Simulation summary

Task: estimate the transition-state theory on HSE06-D3(BJ)//r2SCAN+rVV10 result for the reaction O-[C3H9Si]* + ZrCl4 → O-ZrCl3* + [C3H9Si]Cl at a full inhibitor layer of (dimethylamino)trimethylsilane (bound by SiMe3(NMe2) + H* → SiC3H9* + C2H7N; 2.8 per nm²), less one molecule per cell, on amorphous SiO₂ surface with an OH density of 4.1 nm⁻² (1.45 nm² supercell, gas pressure 10 Pa) (remark: not checked against measurements; one patch of a glass that a learned potential made; the slab has a lower form; with estimated vibrations).
Answer: log10 of the rate constant of the reaction from the adsorbed state in s⁻¹ (250 °C) -4.2

Task: estimate the transition-state theory on optB88-vdW//r2SCAN+rVV10 result for the reaction Ru(EtCp)* + H2 → RuH* + EtCpH on amorphous Si3N4 with 4.3 NH2 and 4.3 NH per nm², carrying the product of N-H* + Ru(EtCp)2 → N-Ru(EtCp)* + EtCpH (1.16 nm² supercell, gas pressure 10 Pa) (remark: not checked against measurements; its edge-sharing tetrahedra may be unusually reactive; one patch of a glass that a learned potential made; the precursor's own reaction is doubtful; the slab has a lower form; with estimated vibrations).
Answer: log10 of the rate constant of the reaction from the adsorbed state in s⁻¹ (250 °C) 1.9